First-principles data

MS-PBEl run on Ti3ZrGe2 in Fmm2, No. 42 finished: density of states within about 0.4 eV of the Fermi energy = 0.965 states/eV per atom
DFT-LDA run on MoW3S6Se2 in P-6m2, No. 187, neutral missing sulfur atom (site 3 of 3), vs. pure elements, 36 atoms/cell (remark: doubtful: it includes the strain energy of another functional's geometry) finished: formation energy = 3.72 eV
DFT (PBEsol) run on Rh2Au2Ge2Se7S in Cm, No. 8 finished: ΔHf = -0.31 eV atom⁻¹
r2SCAN meta-GGA run on AgLiCs2Br2Cl2 in Pmm2, No. 25 finished: computed VBM–CBM gap = 2.97 eV
HSE06 hybrid DFT run on PtIrLa3 in C2/m, No. 12, (100) surface, 14.2 Å thin film finished: density of states within about 0.2 eV of the Fermi energy = 0.545 states/eV per atom
r²SCAN+D3(BJ) run on TiSbSe4 in C2/m finished: density of states within about 0.2 eV of the Fermi energy = 0.346 states/eV per atom
r2SCAN meta-GGA run on CoMn3Si4 in R3, No. 146, nickel at the cobalt position, site fraction 1/4 finished: lattice constant a = 6.397 Å, c lattice constant = 7.792 Å, average distance from the dopant site to its 13 nearest neighbors = 2.590 Å, change in average atomic volume = 0.078 %
DFT (PBEsol) run on Al3CoSc2 in P63/mmc, No. 194 finished: density of states within about 0.4 eV of the Fermi energy = 0.754 states/eV per atom
vdW-DF-cx run on RhNi3 in Pm-3m, (111) surface, 8.2 Å film finished: DOS spin polarization near EF = -50.13 %, largest single-site spin moment (m_max) = 0.720 Bohr magnetons
DFT (PBEsol) run on LiC2O2 in C2/m, No. 12, phosphorus at the carbon position (site 2 of 2), site fraction 1/20 finished: substitution energy E_sub = 0.79 eV
HSEsol run on Ni4Ta5P4 in P-1, No. 2, aluminum at the nickel position, site fraction 1/8 finished: density of states within about 0.4 eV of the Fermi energy = 0.253 states/eV per atom
DFT (PBEsol) run on PbFCl-type NdSeF, (100) surface, 4.0 Å thin film finished: largest single-site spin moment (m_max) = 2.982 Bohr magnetons
PET-MAD-S 1.6 (machine-learned potential) run on Al2Ga3BAs6 in C2, No. 5 finished: bulk modulus = 74 GPa
r²SCAN+rVV10 run on SnZrTe4 in Cmc21, No. 36 finished: computed lowest direct band-gap energy E_dir = 0.397 eV
PET-OMAD-S (machine-learned potential) run on In4Sc4Y5 in P-1, No. 2, hafnium at the scandium position, site fraction 1/8 finished: substitution energy E_sub = 0.44 eV
HSE06 hybrid DFT run on Sn3CuAuCo in P-3m1, No. 164, (10-10) surface, 3.5 Å thin film finished: computed VBM–CBM gap = 0.00 eV
DFT-LDA run on Ta2Zn3O8 in C2/c, No. 15 (remark: doubtful: it includes the strain energy of another functional's geometry) finished: ΔHf = -2.58 eV atom⁻¹
HSE06 hybrid DFT run on MnMg11B4N12 in Amm2, No. 38, well-separated dopants finished: shortest Mn–Mn distance = 4.366 Å
r2SCAN meta-GGA run on SnSi3 in Pm, No. 6, neutral missing tin atom (site 1 of 3), simulation box of 24 atoms finished: density of states within about 0.4 eV of the Fermi energy = 0.155 states/eV per atom
HSE06 hybrid DFT run on PtMo5Nb6 in Immm, No. 71, (001) surface, 20.3 Å thin film finished: density of states within about 0.2 eV of the Fermi energy = 0.497 states/eV per atom
DFT (PBEsol) run on WCr in Imma, (001) surface, 17.0 Å film finished: vacuum work function = 4.91 eV
DFT (PBEsol) run on BiHgRbBr6 in P312, No. 149 finished: computed VBM–CBM gap = 2.47 eV
r2SCAN meta-GGA run on Zr4GaSnN2 in P-6m2, neutral Ga-on-Zr antisite (site 1 of 2), 32-atom cell finished: density of states within about 0.4 eV of the Fermi energy = 0.397 states/eV per atom
r2SCAN meta-GGA run on Cd4NaAs3 in R-3m, No. 166, (11-20) surface, 4.4 Å thin film finished: specific surface energy = 0.51 J/m2
PET-MAD-S 1.6 (machine-learned potential) run on Tl2HfBr2I4 in C2/m finished: atomic volume = 38.0 A^3/atom
HSE06 hybrid DFT run on GaAuMg2Sr in I4mm, No. 107 (remark: doubtful: it includes the strain energy of another functional's geometry) finished: ΔHf = -0.46 eV atom⁻¹
DFT (PBEsol) run on FeF2 in Pbcn, (010) surface, 11.5 Å film (remark: not the ground state) finished: avg. NN distance rNN = 1.988 Å, slab thickness d between the centres of the outermost atoms = 10.36 Å, minimum interatomic distance = 1.897 Å
HSEsol run on AgPtLa2Mg4 in Amm2, No. 38, (110) surface, 3.9 Å thin film finished: density of states within about 0.2 eV of the Fermi energy = 0.704 states/eV per atom
r²SCAN+SOC run on Au4Pd3Y in C2/m, No. 12, neutral yttrium-on-palladium antisite (next to 8 Au and 4 Pd), vs. pure elements, 32 atoms/cell (remark: doubtful: it includes the strain energy of another functional's geometry) finished: formation energy = -2.52 eV
DFT (PBEsol) run on Pb3Te2Br2 in P-1, No. 2 finished: atomic volume = 36.3 A^3/atom
BLYP run on Co2CdF6 in P-31m, No. 162, (11-20) surface, 10.3 Å thin film finished: net magnetic moment μ = 0.67 μB/atom
HSE06 hybrid DFT run on ZrSc3O in Pm-3m, No. 221, neutral scandium-on-zirconium antisite, simulation box of 35 atoms finished: density of states within about 0.4 eV of the Fermi energy = 1.038 states/eV per atom